* Bi$_{2}$ZnTiO$_{6}$ in I4mm: r2SCAN+rVV10 enthalpy of formation -2.01 eV/atom
* BeZr$_{6}$Cl$_{12}$ in R$\bar{3}$: r2SCAN+rVV10 enthalpy of formation -1.96 eV/atom